Calculated properties

According to PBEsol, silver(I) dicyanamide (AgC2N3) (space group Pnma) (+1.5% biaxial strain in the (001) plane) has a harmonic mean of the directional hole effective masses of 1.159 m0, an energy difference ΔE with respect to the unstrained lattice of 0.141 meV/atom and a mean in-plane normal stress in the tension-positive convention of 0.196 GPa.

At the r2SCAN level, Pb3CdS4 (space group Pmm2) shows a computed direct band gap of 0.667 eV.

According to PET-OMat-S (machine-learned potential), MgZn5Se2Te4 (space group P3m1) has a Voigt–Reuss–Hill shear modulus of 19.62 GPa, a Young's modulus (Voigt–Reuss–Hill average) of 51.16 GPa, an elastic constant C11 of 70.21 GPa, an elastic constant C12 of 32.60 GPa, an elastic constant C13 of 24.53 GPa and an elastic constant C33 of 87.43 GPa.

According to SevenNet-l3i5 (machine-learned potential), ScInPbCl6 (space group P312) has an elastic constant C44 of 5.11 GPa, a Poisson's ratio (Voigt–Reuss–Hill average) of 0.366, a vL (polycrystal) of 2.499 km s⁻¹, a transverse sound velocity vt of the polycrystalline aggregate of 1.148 km s⁻¹ and an elastic Debye temperature θD of 119.8 K.